ωB97M-V//ωB97X-D3(BJ) predicts that gaseous Co(CO)3(NO) (name: tricarbonyl(nitrosyl)cobalt) (remark: spin-contaminated) has a proportion of Co 3d character in the vertically ionised molecular orbital of 37 %, a proportion of O 2p character in the vertically ionised molecular orbital of 27 %, a proportion of N 2p character in the vertically ionised molecular orbital of 25 %, a proportion of C 2p character in the vertically ionised molecular orbital of 7 % and a root-mean-square orbital radius r_rms of the electron removed by vertical ionization of 1.7 Å.

ωB97M-V//ωB97X-D3(BJ) predicts that gaseous Co(SiCl3)(CO)4 (name: tetracarbonyl(trichlorosilyl)cobalt) has a proportion of Co 3d character in the vertically ionised molecular orbital of 67 %, a proportion of C 2p character in the vertically ionised molecular orbital of 13 %, a proportion of O 2p character in the vertically ionised molecular orbital of 11 %, a proportion of C 2s character in the vertically ionised molecular orbital of 5 % and a root-mean-square orbital radius r_rms of the electron removed by vertical ionization of 1.4 Å.

ωB97M-V//ωB97X-D3(BJ) gives gaseous Co(PF3)2 (name: bis(trifluorophosphine)cobalt) a proportion of Co 3d character in the vertically ionised molecular orbital of 71 %, a proportion of Co 4s character in the vertically ionised molecular orbital of 18 %, a proportion of P 3p character in the vertically ionised molecular orbital of 6 % and a root-mean-square orbital radius r_rms of the electron removed by vertical ionization of 1.2 Å.

ωB97M-V//ωB97X-D3(BJ) predicts that gaseous CoMe(CO) (name: carbonyl(methyl)cobalt) has a proportion of Co 3d character in the vertically ionised molecular orbital of 92 % and a root-mean-square orbital radius r_rms of the electron removed by vertical ionization of 0.9 Å.